Simulation summary

At the HSE06-D3(BJ)//r2SCAN+rVV10 level, the reaction Zr* + F* + H2(g) → ZrH* + HF(g) at a top Zr atom (originally bonded to 6 F) on ZrF4(100) in the β phase (A = 1.54 nm² per surface cell) (remark: not checked against measurements) shows a reaction energy of the ligand uptake step of 2.09 eV.